Simulation summary

ZnO (P63mc) with As on 6.25% of the Zn sites (2.6×10²¹ cm⁻³), periodic array of neutral dopants, at the undoped r2SCAN lattice, site symmetry m by r²SCAN (remark: not checked against measurements) => mean nearest-neighbour distance of arsenic 2.097 Å, shortest As nearest-neighbor distance 1.780 Å, largest first-shell As–neighbor separation 2.998 Å, shift of As away from its nominal lattice site 0.29 Å, average first-shell distance around the replaced atom in the undoped lattice 1.973 Å, mean linear strain ε$_{lin}$ if the fixed-cell constraint were released 0.346 %